{"compound": "(11-20) CaYPd4Al2 surface", "space_group": "P-6m2", "system": "8.6 Å film", "method": "PBEsol", "calculated band-gap energy [eV]": 0.00}
{"compound": "(001) CrRh2Te4 surface", "space_group": "C2/m", "system": "11.8 Å film", "method": "HSE06", "calculated band-gap energy [eV]": 0.00}
{"compound": "Zr4CSb2As", "space_group": "P-3m1", "system": "(11-20) surface, 5.4 Å film", "method": "HSE06", "calculated band-gap energy [eV]": 0.00}
{"compound": "(110) Ti4MnRh3 surface", "space_group": "P4/mmm", "system": "8.4 Å film", "method": "r2SCAN+rVV10", "calculated band-gap energy [eV]": 0.00}
{"compound": "La3Pt2NiIn3", "space_group": "P-62m", "method": "HISS", "calculated band-gap energy [eV]": 0.00}
{"compound": "(100) PdNi4Cu4 surface", "space_group": "I4/mmm", "system": "7.6 Å film", "method": "r2SCAN+rVV10", "calculated band-gap energy [eV]": 0.00}
{"compound": "(101) delta′-dititanium nitride surface", "space_group": "I4_1/amd", "system": "7.4 Å film", "method": "HSE06", "calculated band-gap energy [eV]": 0.00}
{"compound": "DyAl", "space_group": "Pm-3m", "method": "HSEsol", "calculated band-gap energy [eV]": 0.00}
{"compound": "(11-20) rhombohedral lanthanum cobalt manganite surface", "system": "10.9 Å film", "method": "HSE06", "calculated band-gap energy [eV]": 1.61}
{"compound": "(100) Sc5CN4 surface", "space_group": "I4/m", "system": "10.7 Å film", "method": "HSE06", "calculated band-gap energy [eV]": 0.00}
{"compound": "CaCoNiSi2", "space_group": "I-4m2", "system": "(100) surface, 5.8 Å film", "method": "PBEsol", "calculated band-gap energy [eV]": 0.00}
{"compound": "BaIrNiAs2", "space_group": "I-4m2", "system": "(100) surface, 8.0 Å film", "method": "r²SCAN", "calculated band-gap energy [eV]": 0.00}